Relaxed structures from a DFT study of Hf at the Σ17 (410)[001] symmetric tilt grain boundary in fcc Cu

They can include metastable forms and reference structures, such as a clean host or a free molecule. Learned potentials proposed many of the starting structures, and made any amorphous part.

A periodic cell (Cu161Hf), relaxed in r2SCAN with the first 27 atoms held:
162
Lattice="5.3635 -7.3714 0 5.3635 7.3714 0 0 0 23.923" pbc="T T T"
Cu 3.576 -4.219 0
Cu 7.151 -4.219 0
Cu 1.788 -2.368 0
Cu 5.363 -2.368 0
Cu 8.939 -2.368 0
Cu 3.576 -0.563 0
Cu 7.151 -0.563 0
Cu 5.363 3.152 0
Cu 5.363 6.808 0
Cu 5.363 -5.794 1.153
Cu 3.576 1.577 1.153
Cu 7.151 1.577 1.153
Cu 1.788 -0.205 1.53
Cu 5.363 -0.205 1.53
Cu 8.939 -0.205 1.53
Cu 3.576 -2.046 1.851
Cu 7.151 -2.046 1.851
Cu 5.363 5.325 1.851
Cu 3.576 -2.046 22.072
Cu 7.151 -2.046 22.072
Cu 5.363 5.325 22.072
Cu 1.788 -0.205 22.393
Cu 5.363 -0.205 22.393
Cu 8.939 -0.205 22.393
Cu 5.363 -5.794 22.77
Cu 3.576 1.577 22.77
Cu 7.151 1.577 22.77
Cu 5.365 -3.661 2.189
Cu 3.574 3.709 2.189
Cu 7.152 3.71 2.186
Cu 1.789 2.004 2.73
Cu 5.358 2.006 2.722
Cu 8.947 2.006 2.722
Cu 5.368 -7.183 3.197
Cu 3.574 0.189 3.196
Cu 7.153 0.189 3.186
Cu 1.791 -1.559 3.601
Cu 5.362 -1.556 3.605
Cu 8.945 -1.557 3.605
Cu 3.578 -3.259 4.013
Cu 7.152 -3.258 4.017
Cu 5.366 4.113 4.013
Cu 5.37 -4.975 4.429
Cu 3.574 2.397 4.428
Cu 7.155 2.389 4.399
Cu 1.791 0.641 4.888
Cu 5.364 0.647 4.869
Cu 8.946 0.647 4.871
Cu 3.575 -1.111 5.336
Cu 7.156 -1.097 5.311
Cu 5.375 6.261 5.335
Cu 5.364 -2.837 5.761
Cu 3.587 4.535 5.76
Cu 7.156 4.519 5.754
Cu 3.568 -4.564 6.156
Cu 7.158 -4.56 6.18
Cu 5.381 2.806 6.154
Cu 5.367 -6.294 6.591
Cu 3.585 1.076 6.59
Cu 7.157 1.089 6.578
Cu 1.795 -0.701 7.047
Cu 5.368 -0.652 7.02
Cu 8.95 -0.649 7.021
Cu 3.572 -2.42 7.506
Cu 7.161 -2.397 7.464
Cu 5.382 4.952 7.506
Cu 5.346 -4.14 7.911
Cu 3.61 3.231 7.908
Cu 7.157 3.24 7.926
Cu 1.796 1.486 8.302
Cu 5.388 1.528 8.328
Cu 8.93 1.529 8.328
Cu 3.571 -0.219 8.739
Cu 7.159 -0.185 8.727
Cu 5.386 7.151 8.74
Cu 5.358 -1.924 9.164
Cu 8.962 -1.925 9.164
Cu 1.799 -2.053 9.268
Cu 3.651 -3.719 9.76
Cu 5.305 3.655 9.758
Hf 7.161 -3.724 9.873
Cu 5.302 -5.47 10.091
Cu 3.657 1.901 10.086
Cu 7.158 2.091 10.114
Cu 1.799 0.173 10.447
Cu 5.401 0.203 10.452
Cu 8.921 0.204 10.452
Cu 3.634 -1.595 10.825
Cu 5.327 5.776 10.824
Cu 7.16 -1.438 10.855
Cu 7.163 4.227 11.919
Cu 5.367 -6.844 12.001
Cu 3.592 0.53 12
Cu 7.16 0.667 12.007
Cu 5.344 2.393 11.983
Cu 8.975 2.39 11.983
Cu 5.414 -3.174 12.123
Cu 1.794 2.266 12.101
Cu 3.539 4.198 12.123
Cu 3.578 -1.602 13.139
Cu 7.159 -1.553 13.144
Cu 5.381 5.767 13.139
Cu 1.797 0.147 13.537
Cu 5.382 0.206 13.521
Cu 8.936 0.206 13.521
Cu 5.364 -5.356 13.861
Cu 3.589 2.017 13.859
Cu 7.158 2.074 13.867
Cu 3.597 -3.719 14.203
Cu 7.157 -3.71 14.19
Cu 5.356 3.652 14.206
Cu 1.796 -2.036 14.736
Cu 5.371 -2.005 14.729
Cu 8.946 -2.005 14.728
Cu 3.59 -0.208 15.19
Cu 7.158 -0.197 15.198
Cu 5.363 7.164 15.189
Cu 1.795 1.537 15.594
Cu 5.37 1.544 15.608
Cu 8.944 1.544 15.608
Cu 5.376 -4.126 16.013
Cu 3.574 3.245 16.013
Cu 7.158 3.241 16.032
Cu 3.584 -2.41 16.428
Cu 7.157 -2.406 16.423
Cu 5.368 4.961 16.428
Cu 1.793 -0.657 16.878
Cu 5.367 -0.654 16.884
Cu 8.945 -0.655 16.883
Cu 5.37 -6.281 17.334
Cu 3.578 1.089 17.335
Cu 7.156 1.09 17.339
Cu 3.586 -4.55 17.762
Cu 7.155 -4.555 17.757
Cu 5.362 2.821 17.761
Cu 5.369 -2.829 18.165
Cu 3.577 4.543 18.164
Cu 7.156 4.541 18.17
Cu 3.578 -1.102 18.59
Cu 7.155 -1.1 18.587
Cu 5.368 6.27 18.588
Cu 1.79 0.647 19.045
Cu 5.366 0.649 19.045
Cu 8.943 0.649 19.044
Cu 5.367 -4.971 19.502
Cu 3.575 2.4 19.502
Cu 7.153 2.401 19.499
Cu 3.58 -3.253 19.913
Cu 7.152 -3.253 19.909
Cu 5.363 4.117 19.911
Cu 1.789 -1.554 20.32
Cu 5.366 -1.552 20.319
Cu 8.939 -1.552 20.318
Cu 5.364 -7.181 20.727
Cu 3.576 0.19 20.727
Cu 7.153 0.19 20.728
Cu 1.788 2.007 21.198
Cu 5.364 2.007 21.197
Cu 8.939 2.007 21.197
Cu 5.365 -3.661 21.736
Cu 3.575 3.711 21.735
Cu 7.152 3.71 21.735

A periodic cell (Cu161Hf), relaxed in r2SCAN with the first 27 atoms held:
162
Lattice="5.3635 -7.3714 0 5.3635 7.3714 0 0 0 23.923" pbc="T T T"
Cu 3.576 -4.219 0
Cu 7.151 -4.219 0
Cu 1.788 -2.368 0
Cu 5.363 -2.368 0
Cu 8.939 -2.368 0
Cu 3.576 -0.563 0
Cu 7.151 -0.563 0
Cu 5.363 3.152 0
Cu 5.363 6.808 0
Cu 5.363 -5.794 1.153
Cu 3.576 1.577 1.153
Cu 7.151 1.577 1.153
Cu 1.788 -0.205 1.53
Cu 5.363 -0.205 1.53
Cu 8.939 -0.205 1.53
Cu 3.576 -2.046 1.851
Cu 7.151 -2.046 1.851
Cu 5.363 5.325 1.851
Cu 3.576 -2.046 22.072
Cu 7.151 -2.046 22.072
Cu 5.363 5.325 22.072
Cu 1.788 -0.205 22.393
Cu 5.363 -0.205 22.393
Cu 8.939 -0.205 22.393
Cu 5.363 -5.794 22.77
Cu 3.576 1.577 22.77
Cu 7.151 1.577 22.77
Cu 5.364 -3.662 2.181
Cu 3.577 3.711 2.183
Cu 7.15 3.711 2.183
Cu 1.788 2.007 2.724
Cu 5.363 2.009 2.719
Cu 8.941 2.007 2.722
Cu 5.366 -7.183 3.194
Cu 3.574 0.188 3.195
Cu 7.154 0.189 3.194
Cu 1.786 -1.555 3.598
Cu 5.365 -1.555 3.593
Cu 8.946 -1.554 3.598
Cu 3.574 -3.254 4.003
Cu 7.157 -3.255 4.006
Cu 5.365 4.116 4.01
Cu 5.366 -4.977 4.414
Cu 3.579 2.4 4.413
Cu 7.152 2.401 4.41
Cu 1.79 0.642 4.877
Cu 5.366 0.646 4.862
Cu 8.943 0.646 4.873
Cu 3.568 -1.11 5.326
Cu 7.166 -1.107 5.323
Cu 5.369 6.268 5.335
Cu 5.366 -2.837 5.726
Cu 3.586 4.543 5.753
Cu 7.154 4.542 5.753
Cu 3.577 -4.551 6.143
Cu 7.16 -4.556 6.143
Cu 5.369 2.816 6.152
Cu 5.369 -6.288 6.585
Cu 3.584 1.086 6.573
Cu 7.153 1.09 6.571
Cu 5.369 -0.685 6.991
Cu 8.949 -0.654 7.043
Cu 1.792 -0.66 7.056
Cu 3.584 -2.423 7.492
Cu 7.154 -2.426 7.476
Cu 5.374 4.968 7.498
Cu 5.371 -4.115 7.866
Cu 3.589 3.235 7.894
Cu 7.155 3.241 7.897
Cu 5.372 1.51 8.299
Cu 1.801 1.557 8.288
Cu 8.94 1.562 8.284
Cu 3.642 -0.228 8.689
Cu 7.101 -0.227 8.682
Cu 5.373 7.174 8.774
Cu 1.806 -2.025 9.212
Cu 5.387 -2.033 9.2
Cu 8.92 -2.022 9.162
Cu 3.567 -3.71 9.734
Cu 7.188 -3.715 9.73
Cu 5.372 3.585 9.66
Cu 5.376 -5.265 10.035
Cu 3.601 2.029 10.079
Cu 7.15 2.034 10.079
Cu 1.891 0.21 10.3
Cu 8.851 0.207 10.282
Cu 5.383 0.202 10.436
Cu 3.624 -1.574 10.794
Cu 7.165 -1.587 10.805
Cu 5.313 5.637 10.756
Cu 7.164 4.248 11.803
Hf 5.359 -6.9 11.976
Cu 5.379 -3.181 11.992
Cu 3.558 0.562 11.956
Cu 7.201 0.567 11.958
Cu 1.837 2.41 11.951
Cu 5.376 2.386 11.962
Cu 8.904 2.428 11.968
Cu 3.577 4.246 12.052
Cu 3.573 -1.597 13.113
Cu 7.141 -1.573 13.126
Cu 5.446 5.604 13.135
Cu 5.37 0.192 13.478
Cu 1.9 0.207 13.626
Cu 8.839 0.22 13.643
Cu 3.599 2.029 13.836
Cu 7.138 2.029 13.842
Cu 5.371 -5.255 13.898
Cu 3.55 -3.719 14.2
Cu 7.19 -3.712 14.18
Cu 5.369 3.58 14.274
Cu 5.361 -2.042 14.71
Cu 8.953 -2.027 14.703
Cu 1.819 -2.022 14.762
Cu 5.376 7.165 15.129
Cu 3.643 -0.235 15.235
Cu 7.094 -0.234 15.239
Cu 5.366 1.502 15.622
Cu 1.804 1.557 15.634
Cu 8.941 1.557 15.646
Cu 3.586 3.237 16.023
Cu 7.151 3.231 16.029
Cu 5.375 -4.114 16.062
Cu 3.588 -2.43 16.444
Cu 7.161 -2.426 16.424
Cu 5.368 4.968 16.429
Cu 1.79 -0.656 16.879
Cu 5.368 -0.689 16.931
Cu 8.952 -0.662 16.861
Cu 5.372 -6.294 17.333
Cu 3.584 1.086 17.35
Cu 7.151 1.084 17.351
Cu 3.578 -4.557 17.783
Cu 7.163 -4.554 17.779
Cu 5.368 2.813 17.77
Cu 5.372 -2.837 18.198
Cu 3.583 4.541 18.167
Cu 7.151 4.54 18.17
Cu 3.57 -1.109 18.6
Cu 7.169 -1.111 18.593
Cu 5.366 6.268 18.588
Cu 1.791 0.643 19.048
Cu 8.944 0.64 19.043
Cu 5.366 0.643 19.058
Cu 5.367 -4.98 19.508
Cu 3.579 2.4 19.511
Cu 7.152 2.398 19.51
Cu 3.575 -3.255 19.919
Cu 7.158 -3.255 19.919
Cu 5.365 4.116 19.913
Cu 1.784 -1.555 20.324
Cu 5.367 -1.553 20.329
Cu 8.945 -1.555 20.323
Cu 5.364 -7.183 20.728
Cu 3.576 0.188 20.729
Cu 7.155 0.188 20.727
Cu 1.788 2.006 21.201
Cu 5.364 2.008 21.201
Cu 8.94 2.005 21.198
Cu 5.364 -3.662 21.739
Cu 3.577 3.711 21.74
Cu 7.151 3.711 21.739

A slab (Cu161Hf), relaxed in r2SCAN with the first 27 atoms held:
162
Lattice="5.3635 -7.3714 0 5.3635 7.3714 0 0 0 35.94" pbc="T T F"
Cu 3.577 -2.036 16.774
Cu 7.152 -2.036 16.774
Cu 5.364 5.335 16.774
Cu 1.789 -0.191 17.088
Cu 5.364 -0.191 17.088
Cu 8.94 -0.191 17.088
Cu 5.364 -5.777 17.466
Cu 3.577 1.594 17.466
Cu 7.152 1.594 17.466
Cu 3.577 -4.198 18.611
Cu 7.152 -4.198 18.611
Cu 1.789 -2.352 18.621
Cu 5.364 -2.352 18.621
Cu 8.94 -2.352 18.621
Cu 3.577 -0.542 18.62
Cu 7.152 -0.542 18.62
Cu 5.364 3.173 18.611
Cu 5.364 6.829 18.62
Cu 5.364 -5.769 19.77
Cu 3.577 1.602 19.77
Cu 7.152 1.602 19.77
Cu 1.789 -0.186 20.148
Cu 5.364 -0.186 20.148
Cu 8.94 -0.186 20.148
Cu 3.577 -2.028 20.471
Cu 7.152 -2.028 20.471
Cu 5.364 5.343 20.471
Cu 5.376 -6.649 6.245
Cu 3.683 0.705 6.41
Cu 7.063 0.698 6.408
Cu 1.899 2.445 6.67
Cu 8.848 2.438 6.665
Cu 5.377 2.445 6.834
Cu 5.371 -3.206 7.056
Cu 3.627 4.194 7.225
Cu 7.125 4.19 7.226
Cu 3.625 -1.531 7.561
Cu 7.122 -1.535 7.56
Cu 5.378 5.93 7.6
Cu 1.872 0.148 7.913
Cu 8.88 0.141 7.907
Cu 5.373 0.199 8.037
Hf 5.371 -5.401 8.416
Cu 3.571 1.991 8.481
Cu 7.181 1.983 8.481
Cu 3.526 -3.592 8.9
Cu 7.218 -3.591 8.9
Cu 5.377 3.751 8.925
Cu 5.373 -1.952 9.321
Cu 1.786 -1.879 9.357
Cu 8.964 -1.88 9.358
Cu 3.599 -0.203 9.778
Cu 7.15 -0.205 9.778
Cu 5.377 7.149 9.839
Cu 5.372 1.539 10.22
Cu 1.86 1.53 10.263
Cu 8.887 1.526 10.264
Cu 5.374 -4.068 10.709
Cu 3.599 3.28 10.662
Cu 7.148 3.278 10.662
Cu 3.582 -2.369 11.099
Cu 7.164 -2.368 11.098
Cu 5.374 4.982 11.121
Cu 1.809 -0.639 11.545
Cu 5.371 -0.646 11.524
Cu 8.938 -0.64 11.545
Cu 5.372 -6.261 11.966
Cu 3.609 1.094 12.002
Cu 7.13 1.094 12.001
Cu 3.572 -4.538 12.42
Cu 7.169 -4.539 12.42
Cu 5.369 2.82 12.42
Cu 3.584 4.558 12.841
Cu 7.157 4.558 12.84
Cu 5.37 -2.802 12.863
Cu 3.584 -1.084 13.269
Cu 7.155 -1.084 13.268
Cu 5.369 6.296 13.266
Cu 1.792 0.664 13.712
Cu 5.369 0.651 13.734
Cu 8.944 0.664 13.71
Cu 5.368 -4.961 14.164
Cu 3.583 2.412 14.172
Cu 7.152 2.413 14.171
Cu 3.577 -3.242 14.59
Cu 7.157 -3.241 14.589
Cu 5.367 4.134 14.588
Cu 1.791 -1.537 15.006
Cu 5.367 -1.538 15.017
Cu 8.943 -1.537 15.005
Cu 5.365 -7.164 15.414
Cu 3.574 0.205 15.417
Cu 7.159 0.205 15.417
Cu 1.79 2.017 15.877
Cu 5.365 2.019 15.88
Cu 8.941 2.017 15.877
Cu 5.365 -3.651 16.42
Cu 3.577 3.723 16.422
Cu 7.152 3.723 16.423
Cu 5.364 -3.642 20.823
Cu 3.576 3.729 20.821
Cu 7.153 3.73 20.821
Cu 1.789 2.025 21.356
Cu 5.365 2.025 21.355
Cu 8.941 2.025 21.356
Cu 5.365 -7.159 21.819
Cu 3.576 0.213 21.819
Cu 7.153 0.213 21.818
Cu 1.789 -1.532 22.236
Cu 5.365 -1.532 22.236
Cu 8.941 -1.532 22.236
Cu 3.577 -3.234 22.649
Cu 7.152 -3.234 22.648
Cu 5.365 4.138 22.648
Cu 5.365 -4.952 23.064
Cu 3.578 2.42 23.063
Cu 7.153 2.42 23.062
Cu 1.791 0.672 23.515
Cu 5.367 0.672 23.512
Cu 8.942 0.672 23.515
Cu 3.58 -1.073 23.967
Cu 7.155 -1.073 23.966
Cu 5.368 6.299 23.967
Cu 5.369 -2.806 24.403
Cu 3.581 4.565 24.403
Cu 7.157 4.566 24.403
Cu 3.582 -4.527 24.815
Cu 7.158 -4.527 24.815
Cu 5.37 2.845 24.815
Cu 5.37 -6.254 25.243
Cu 3.583 1.118 25.242
Cu 7.158 1.118 25.242
Cu 1.795 -0.626 25.691
Cu 5.371 -0.626 25.69
Cu 8.946 -0.626 25.691
Cu 3.583 -2.362 26.14
Cu 7.159 -2.362 26.14
Cu 5.371 5.009 26.14
Cu 5.371 -4.081 26.572
Cu 3.583 3.291 26.573
Cu 7.159 3.291 26.573
Cu 1.795 1.573 26.98
Cu 5.37 1.573 26.98
Cu 8.945 1.573 26.98
Cu 3.583 -0.179 27.396
Cu 7.158 -0.179 27.396
Cu 5.37 7.192 27.397
Cu 1.794 -1.972 27.902
Cu 5.37 -1.972 27.901
Cu 8.946 -1.972 27.902
Cu 3.583 -3.68 28.322
Cu 7.158 -3.68 28.321
Cu 5.37 3.691 28.322
Cu 5.37 -5.405 28.678
Cu 3.582 1.967 28.678
Cu 7.158 1.967 28.678
Cu 1.795 0.253 29.067
Cu 5.371 0.253 29.067
Cu 8.947 0.253 29.067
Cu 3.582 -1.434 29.454
Cu 7.158 -1.434 29.454
Cu 5.37 5.938 29.455

A slab (Cu161Hf), relaxed in r2SCAN with the first 27 atoms held:
162
Lattice="5.3635 -7.3714 0 5.3635 7.3714 0 0 0 35.94" pbc="T T F"
Cu 3.577 -2.036 16.774
Cu 7.152 -2.036 16.774
Cu 5.364 5.335 16.774
Cu 1.789 -0.191 17.088
Cu 5.364 -0.191 17.088
Cu 8.94 -0.191 17.088
Cu 5.364 -5.777 17.466
Cu 3.577 1.594 17.466
Cu 7.152 1.594 17.466
Cu 3.577 -4.198 18.611
Cu 7.152 -4.198 18.611
Cu 1.789 -2.352 18.621
Cu 5.364 -2.352 18.621
Cu 8.94 -2.352 18.621
Cu 3.577 -0.542 18.62
Cu 7.152 -0.542 18.62
Cu 5.364 3.173 18.611
Cu 5.364 6.829 18.62
Cu 5.364 -5.769 19.77
Cu 3.577 1.602 19.77
Cu 7.152 1.602 19.77
Cu 1.789 -0.186 20.148
Cu 5.364 -0.186 20.148
Cu 8.94 -0.186 20.148
Cu 3.577 -2.028 20.471
Cu 7.152 -2.028 20.471
Cu 5.364 5.343 20.471
Cu 5.375 -6.651 6.473
Cu 3.587 0.722 6.472
Cu 7.162 0.721 6.472
Cu 1.799 2.409 6.861
Cu 5.375 2.41 6.86
Cu 8.95 2.409 6.86
Cu 5.374 -3.242 7.256
Cu 3.586 4.129 7.255
Cu 7.162 4.129 7.255
Cu 3.587 -1.517 7.617
Cu 7.162 -1.517 7.618
Cu 5.375 5.854 7.617
Cu 1.799 0.189 8.032
Cu 5.374 0.189 8.032
Cu 8.95 0.189 8.032
Cu 5.374 -5.394 8.531
Cu 3.587 1.977 8.53
Cu 7.162 1.977 8.529
Cu 3.587 -3.641 8.947
Cu 7.162 -3.641 8.947
Cu 5.375 3.731 8.947
Cu 1.8 -1.916 9.367
Cu 5.376 -1.916 9.367
Cu 8.951 -1.916 9.367
Cu 3.587 -0.195 9.805
Cu 7.162 -0.195 9.805
Cu 5.375 7.176 9.805
Cu 1.799 1.533 10.245
Cu 5.374 1.534 10.245
Cu 8.949 1.534 10.245
Cu 5.375 -4.101 10.679
Cu 3.587 3.27 10.678
Cu 7.162 3.27 10.678
Cu 3.587 -2.369 11.11
Cu 7.162 -2.369 11.11
Cu 5.374 5.002 11.11
Cu 1.797 -0.636 11.544
Cu 5.373 -0.636 11.544
Cu 8.948 -0.636 11.544
Cu 5.371 -6.27 11.989
Cu 3.583 1.101 11.99
Cu 7.159 1.101 11.991
Cu 3.583 -4.539 12.421
Cu 7.159 -4.539 12.421
Cu 5.371 2.832 12.422
Cu 5.37 -2.812 12.844
Cu 3.582 4.559 12.842
Cu 7.158 4.559 12.842
Cu 3.581 -1.081 13.273
Cu 7.156 -1.081 13.273
Cu 5.369 6.291 13.274
Cu 1.792 0.663 13.715
Cu 5.368 0.663 13.717
Cu 8.944 0.663 13.715
Cu 5.368 -4.96 14.172
Cu 3.58 2.412 14.172
Cu 7.156 2.412 14.172
Cu 3.579 -3.241 14.591
Cu 7.155 -3.24 14.592
Cu 5.367 4.132 14.591
Cu 1.791 -1.538 15.007
Cu 5.366 -1.537 15.008
Cu 8.942 -1.538 15.007
Cu 5.366 -7.164 15.417
Cu 3.578 0.206 15.416
Cu 7.155 0.206 15.416
Cu 1.79 2.017 15.878
Cu 5.365 2.019 15.879
Cu 8.941 2.017 15.878
Cu 5.365 -3.648 16.419
Cu 3.578 3.723 16.42
Cu 7.153 3.723 16.419
Cu 5.365 -3.644 20.824
Cu 3.575 3.729 20.82
Cu 7.154 3.729 20.819
Cu 1.792 2.022 21.359
Cu 5.366 2.02 21.357
Cu 8.939 2.023 21.359
Cu 5.366 -7.152 21.821
Cu 3.58 0.21 21.822
Cu 7.15 0.211 21.822
Cu 1.788 -1.526 22.236
Cu 5.366 -1.536 22.235
Cu 8.942 -1.527 22.235
Cu 3.572 -3.233 22.65
Cu 7.159 -3.235 22.649
Cu 5.366 4.134 22.633
Cu 5.366 -4.948 23.069
Cu 3.587 2.414 23.063
Cu 7.145 2.414 23.064
Cu 1.802 0.672 23.521
Cu 5.366 0.657 23.524
Cu 8.933 0.673 23.52
Cu 3.58 -1.076 23.978
Cu 7.154 -1.076 23.976
Cu 5.366 6.301 23.961
Cu 5.37 -2.799 24.401
Cu 3.601 4.569 24.391
Cu 7.134 4.569 24.392
Cu 3.55 -4.53 24.806
Cu 7.19 -4.531 24.806
Cu 5.368 2.832 24.812
Cu 5.369 -6.267 25.223
Cu 3.6 1.105 25.264
Cu 7.139 1.107 25.264
Cu 1.795 -0.605 25.702
Cu 8.944 -0.603 25.7
Cu 5.37 -0.657 25.751
Cu 3.538 -2.382 26.148
Cu 7.204 -2.379 26.146
Cu 5.369 5.036 26.132
Cu 5.371 -4.114 26.468
Cu 3.639 3.283 26.58
Cu 7.103 3.283 26.581
Cu 5.37 1.528 27.029
Cu 1.811 1.627 26.987
Cu 8.928 1.627 26.988
Cu 5.372 7.269 27.398
Cu 3.544 -0.174 27.46
Cu 7.194 -0.173 27.459
Cu 1.746 -1.91 27.899
Cu 8.994 -1.905 27.898
Hf 5.371 -2.118 28.144
Cu 7.416 -3.711 28.448
Cu 5.369 3.706 28.356
Cu 3.328 -3.712 28.452
Cu 5.371 -5.126 28.675
Cu 3.666 1.892 28.751
Cu 7.075 1.894 28.75
Cu 1.679 0.418 29.097
Cu 9.063 0.42 29.098
Cu 5.371 0.212 29.264
Cu 5.369 5.988 29.484
Cu 3.341 -1.343 29.622
Cu 7.4 -1.339 29.622

A slab (Cu161Hf), relaxed in r2SCAN with the first 27 atoms held:
162
Lattice="5.3635 -7.3714 0 5.3635 7.3714 0 0 0 35.94" pbc="T T F"
Cu 3.577 -2.036 16.774
Cu 7.152 -2.036 16.774
Cu 5.364 5.335 16.774
Cu 1.789 -0.191 17.088
Cu 5.364 -0.191 17.088
Cu 8.94 -0.191 17.088
Cu 5.364 -5.777 17.466
Cu 3.577 1.594 17.466
Cu 7.152 1.594 17.466
Cu 3.577 -4.198 18.611
Cu 7.152 -4.198 18.611
Cu 1.789 -2.352 18.621
Cu 5.364 -2.352 18.621
Cu 8.94 -2.352 18.621
Cu 3.577 -0.542 18.62
Cu 7.152 -0.542 18.62
Cu 5.364 3.173 18.611
Cu 5.364 6.829 18.62
Cu 5.364 -5.769 19.77
Cu 3.577 1.602 19.77
Cu 7.152 1.602 19.77
Cu 1.789 -0.186 20.148
Cu 5.364 -0.186 20.148
Cu 8.94 -0.186 20.148
Cu 3.577 -2.028 20.471
Cu 7.152 -2.028 20.471
Cu 5.364 5.343 20.471
Cu 5.377 -6.594 6.43
Cu 3.541 0.763 6.376
Cu 7.204 0.763 6.376
Cu 5.371 2.447 6.745
Cu 1.826 2.435 6.796
Cu 8.924 2.433 6.793
Cu 5.372 -3.25 7.051
Cu 3.633 4.135 7.196
Cu 7.112 4.131 7.195
Cu 3.505 -1.5 7.446
Cu 7.241 -1.495 7.449
Cu 5.376 5.895 7.58
Cu 5.372 0.231 7.851
Cu 1.788 0.237 7.996
Cu 8.963 0.241 7.996
Cu 5.377 -5.326 8.485
Cu 3.628 1.962 8.47
Cu 7.118 1.961 8.47
Cu 3.501 -3.681 8.883
Cu 7.249 -3.678 8.885
Cu 5.372 3.738 8.906
Cu 1.8 -1.896 9.32
Hf 5.371 -1.917 9.275
Cu 8.948 -1.889 9.32
Cu 3.519 -0.131 9.796
Cu 7.223 -0.131 9.797
Cu 5.377 7.208 9.78
Cu 5.371 1.496 10.202
Cu 1.781 1.571 10.226
Cu 8.964 1.569 10.225
Cu 5.375 -4.132 10.699
Cu 3.614 3.26 10.651
Cu 7.131 3.26 10.651
Cu 3.517 -2.373 11.127
Cu 7.229 -2.372 11.127
Cu 5.37 5.011 11.085
Cu 1.775 -0.621 11.537
Cu 8.966 -0.621 11.536
Cu 5.372 -0.606 11.591
Cu 5.369 -6.281 12.002
Cu 3.578 1.106 11.991
Cu 7.163 1.109 11.991
Cu 3.57 -4.541 12.417
Cu 7.171 -4.541 12.418
Cu 5.369 2.819 12.406
Cu 5.371 -2.806 12.817
Cu 3.611 4.551 12.852
Cu 7.125 4.552 12.851
Cu 3.569 -1.078 13.275
Cu 7.169 -1.078 13.277
Cu 5.367 6.284 13.277
Cu 1.79 0.667 13.718
Cu 5.367 0.677 13.746
Cu 8.946 0.667 13.719
Cu 5.367 -4.95 14.168
Cu 3.581 2.412 14.174
Cu 7.154 2.412 14.173
Cu 3.578 -3.237 14.582
Cu 7.155 -3.238 14.584
Cu 5.367 4.121 14.606
Cu 1.788 -1.537 15.007
Cu 5.366 -1.54 15.001
Cu 8.946 -1.537 15.008
Cu 5.366 -7.161 15.418
Cu 3.574 0.207 15.418
Cu 7.157 0.206 15.418
Cu 1.789 2.02 15.88
Cu 5.365 2.025 15.896
Cu 8.941 2.022 15.879
Cu 5.364 -3.647 16.418
Cu 3.571 3.723 16.423
Cu 7.158 3.723 16.424
Cu 5.365 -3.642 20.821
Cu 3.577 3.729 20.822
Cu 7.152 3.73 20.822
Cu 1.79 2.024 21.355
Cu 5.365 2.026 21.356
Cu 8.941 2.024 21.355
Cu 5.365 -7.158 21.818
Cu 3.577 0.213 21.819
Cu 7.153 0.213 21.819
Cu 1.79 -1.532 22.236
Cu 5.365 -1.531 22.235
Cu 8.94 -1.532 22.236
Cu 3.577 -3.234 22.647
Cu 7.153 -3.234 22.647
Cu 5.365 4.138 22.648
Cu 5.366 -4.951 23.064
Cu 3.577 2.42 23.064
Cu 7.154 2.42 23.064
Cu 1.791 0.673 23.515
Cu 5.367 0.673 23.514
Cu 8.943 0.673 23.515
Cu 3.58 -1.073 23.967
Cu 7.156 -1.073 23.967
Cu 5.368 6.299 23.966
Cu 5.369 -2.804 24.402
Cu 3.581 4.566 24.403
Cu 7.157 4.566 24.402
Cu 3.583 -4.526 24.815
Cu 7.157 -4.525 24.815
Cu 5.37 2.845 24.815
Cu 5.37 -6.254 25.243
Cu 3.583 1.118 25.242
Cu 7.158 1.118 25.242
Cu 1.795 -0.626 25.691
Cu 5.371 -0.625 25.691
Cu 8.947 -0.625 25.691
Cu 3.583 -2.361 26.14
Cu 7.159 -2.361 26.14
Cu 5.371 5.01 26.14
Cu 5.371 -4.079 26.572
Cu 3.583 3.291 26.572
Cu 7.159 3.291 26.572
Cu 1.795 1.574 26.98
Cu 5.37 1.574 26.98
Cu 8.946 1.574 26.98
Cu 3.582 -0.178 27.397
Cu 7.159 -0.178 27.397
Cu 5.37 7.193 27.398
Cu 1.794 -1.971 27.903
Cu 5.37 -1.971 27.902
Cu 8.946 -1.971 27.903
Cu 3.582 -3.68 28.322
Cu 7.159 -3.68 28.322
Cu 5.371 3.692 28.322
Cu 5.37 -5.403 28.677
Cu 3.582 1.968 28.678
Cu 7.158 1.968 28.678
Cu 1.795 0.254 29.067
Cu 5.371 0.254 29.066
Cu 8.947 0.254 29.067
Cu 3.582 -1.433 29.455
Cu 7.159 -1.433 29.455
Cu 5.37 5.939 29.456
